Calculated properties

We ran r2SCAN meta-GGA on tetragonal Cu2BaO2 in I41/amd (+1% biaxial strain in the (001) plane) and found that its ΔE vs. the undeformed cell is 0.677 meV atom⁻¹ and its average of the two in-plane principal stresses (tension taken as positive) is 0.835 GPa.

We ran GGA-PBEsol on BaIrPtO6 in P312 (-0.5% biaxial strain in the (0001) plane) (remark: doubtful) and found that its ΔE vs. the undeformed cell is 0.643 meV atom⁻¹ and its average of the two in-plane principal stresses (tension taken as positive) is -1.135 GPa.

When monoclinic Nb13CuO33 in C2/m (+4.5% biaxial strain in the (100) plane) is calculated with PET-MAD-S 1.6 (machine-learned potential), the ΔE vs. the undeformed cell is 42.41 meV atom⁻¹ and the average of the two in-plane principal stresses (tension taken as positive) is 9.747 GPa.

When monoclinic Ni2Pd2TiZr2As4 in Pm (-3% biaxial strain in the (001) plane) is calculated with PET-OMat-S+D3(BJ) (machine-learned potential), the ΔE vs. the undeformed cell is 23.71 meV atom⁻¹ and the average of the two in-plane principal stresses (tension taken as positive) is -8.126 GPa.

We ran rVV10 on monoclinic Sn2H2Cl4 in P21/c (-1% biaxial strain in the (001) plane) and found that its ΔE vs. the undeformed cell is 0.240 meV atom⁻¹ and its average of the two in-plane principal stresses (tension taken as positive) is -0.155 GPa.

When fluorite-type Sn2Pt in Fm-3m (+1.5% biaxial strain in the (111) plane, other dimensions held) is calculated with PET-OMat-S (machine-learned potential), the ΔE vs. the undeformed cell is 5.764 meV atom⁻¹ and the average of the two in-plane principal stresses (tension taken as positive) is 2.562 GPa.

We ran PET-MAD-S 1.6 (machine-learned potential) on cubic Ti3Te in Pm-3n (-1% uniaxial strain along [001]) and found that its ΔE vs. the undeformed cell is 1.010 meV atom⁻¹ and its tension-positive uniaxial stress is -1.901 GPa.

When monoclinic SnPb3Te4 in C2/m (+1% biaxial strain in the (001) plane, other dimensions held) is calculated with r2SCAN meta-GGA, the ΔE vs. the undeformed cell is 2.232 meV atom⁻¹ and the average of the two in-plane principal stresses (tension taken as positive) is 1.040 GPa.

We ran GGA-PBEsol on monoclinic Co3FeV2 in C2 (+3% biaxial strain in the (001) plane) (remark: doubtful) and found that its ΔE vs. the undeformed cell is 24.74 meV atom⁻¹.

When TiNi2Si6 in Immm (+2% biaxial strain in the (010) plane, other dimensions held) is calculated with MACE-MPA-0 (machine-learned potential), the ΔE vs. the undeformed cell is 8.160 meV atom⁻¹ and the average of the two in-plane principal stresses (tension taken as positive) is 4.389 GPa.

We ran r2SCAN meta-GGA on trigonal Hg6Mg2S5Se3 in P3m1 (+1.2% biaxial strain in the (11-20) plane) and found that its ΔE vs. the undeformed cell is 1.579 meV atom⁻¹ and its average of the two in-plane principal stresses (tension taken as positive) is 0.844 GPa.

When orthorhombic AlGa4As3Sb2 in Imm2 (+1.5% biaxial strain in the (100) plane) is calculated with r2SCAN meta-GGA, the ΔE vs. the undeformed cell is 4.726 meV atom⁻¹ and the average of the two in-plane principal stresses (tension taken as positive) is 2.048 GPa.

When kesterite-type copper zinc tin sulphide (-2.4% uniaxial strain along [110]) is calculated with MACE-MPA-0+D3(BJ) (machine-learned potential), the ΔE vs. the undeformed cell is 2.538 meV atom⁻¹ and the tension-positive uniaxial stress is -1.730 GPa.

When orthorhombic CoHfSi in Pnma (-2% biaxial strain in the (010) plane) is calculated with MACE-MPA-0 (machine-learned potential), the ΔE vs. the undeformed cell is 9.714 meV atom⁻¹ and the average of the two in-plane principal stresses (tension taken as positive) is -5.562 GPa.

When CrFeH in Pmma (+1.5% biaxial strain in the (100) plane) is calculated with r2SCAN meta-GGA (remark: doubtful), the ΔE vs. the undeformed cell is 6.260 meV atom⁻¹.

When orthorhombic Ba3GeO in Pnma (+2.4% shear strain between [001] and [100]) is calculated with r2SCAN meta-GGA, the ΔE vs. the undeformed cell is 1.265 meV atom⁻¹ and the shear stress is 0.544 GPa.

We ran PET-OMat-S+D3(BJ) (machine-learned potential) on rhombohedral Al3In5P4Sb4 in R3m (+1.6% biaxial strain in the (0001) plane, other dimensions held) and found that its ΔE vs. the undeformed cell is 5.437 meV atom⁻¹ and its average of the two in-plane principal stresses (tension taken as positive) is 1.888 GPa.

When wurtzite AlN in P63mc (+3% shear strain between [1-100] and [11-20]) is calculated with TM, the ΔE vs. the undeformed cell is 3.594 meV atom⁻¹ and the shear stress is 3.698 GPa.

When Au2InGa2 in P63/mmc (+1% uniaxial strain along [0001]) is calculated with CHGNet 0.3.0 (machine-learned potential), the ΔE vs. the undeformed cell is 0.116 meV atom⁻¹ and the tension-positive uniaxial stress is 0.124 GPa.

When C40 chromium disilicide (-1% uniaxial strain along [11-20]) is calculated with GGA-PBEsol, the ΔE vs. the undeformed cell is 1.524 meV atom⁻¹ and the tension-positive uniaxial stress is -4.161 GPa.

We ran PET-MAD-S 1.6 (machine-learned potential) on stannite-type HgCu2SiTe4 (+2% uniaxial strain along [100], other dimensions held) and found that its ΔE vs. the undeformed cell is 2.417 meV atom⁻¹ and its tension-positive uniaxial stress is 1.377 GPa.

We ran GGA-PBEsol on BaSrAl4S8 in C222 (+2% biaxial strain in the (100) plane) and found that its ΔE vs. the undeformed cell is 4.376 meV atom⁻¹ and its average of the two in-plane principal stresses (tension taken as positive) is 1.378 GPa.

When common salt (+1.5% biaxial strain in the (110) plane) is calculated with PET-OMAD-S (machine-learned potential), the ΔE vs. the undeformed cell is 1.494 meV atom⁻¹ and the average of the two in-plane principal stresses (tension taken as positive) is 0.710 GPa.

When MgHg3Se4 in Pc (+2% uniaxial strain along [001]) is calculated with r2SCAN meta-GGA, the ΔE vs. the undeformed cell is 1.503 meV atom⁻¹ and the tension-positive uniaxial stress is 0.862 GPa.

When scheelite-type zirconium orthogermanate (+6.75% shear strain between [100] and [001]) is calculated with GGA-PBEsol, the ΔE vs. the undeformed cell is 11.10 meV atom⁻¹ and the shear stress is 4.984 GPa.

When tetragonal NiRu2Mo in P4/mmm (+0.8% uniaxial strain along [100]) is calculated with SevenNet-l3i5 (machine-learned potential), the ΔE vs. the undeformed cell is 0.527 meV atom⁻¹ and the tension-positive uniaxial stress is 1.557 GPa.

We ran PET-OMAD-S (machine-learned potential) on orthorhombic molybdenum diphosphide in Cmc21 (-1.5% uniaxial strain along [100]) and found that its ΔE vs. the undeformed cell is 1.999 meV atom⁻¹ and its tension-positive uniaxial stress is -2.952 GPa.

When triclinic SnGe2C3Si2 in P1 (-2.4% biaxial strain in the (001) plane) is calculated with r2SCAN meta-GGA, the ΔE vs. the undeformed cell is 14.81 meV atom⁻¹ and the average of the two in-plane principal stresses (tension taken as positive) is -7.056 GPa.

When rhombohedral NaNCO in R3m (-2.4% biaxial strain in the (0001) plane) is calculated with SevenNet-0 (machine-learned potential), the ΔE vs. the undeformed cell is 2.347 meV atom⁻¹ and the average of the two in-plane principal stresses (tension taken as positive) is -1.109 GPa.

We ran r2SCAN meta-GGA on tetragonal ordered Hf0.75Zr0.25O2 in I-42m (+1% biaxial strain in the (001) plane) and found that its ΔE vs. the undeformed cell is 4.114 meV atom⁻¹ and its average of the two in-plane principal stresses (tension taken as positive) is 5.836 GPa.

When Nb2O5 in Pmma (+2% biaxial strain in the (001) plane) is calculated with MACE-MPA-0 (machine-learned potential), the ΔE vs. the undeformed cell is 11.91 meV atom⁻¹ and the average of the two in-plane principal stresses (tension taken as positive) is 7.055 GPa.

When tetragonal Sn3Ge3Se5Te in P4mm (+1.6% biaxial strain in the (001) plane, other dimensions held) is calculated with PET-OMat-S (machine-learned potential), the ΔE vs. the undeformed cell is 5.095 meV atom⁻¹ and the average of the two in-plane principal stresses (tension taken as positive) is 1.834 GPa.